First-principles data

## the gas-phase dissociative electron attachment e⁻ + PbH3 → PbH2 + H⁻
CCSD(T)//ωB97X-D3(BJ) results
remark: not checked against measurements
thermodynamic energy threshold E_thr at 0 K: 0.58 eV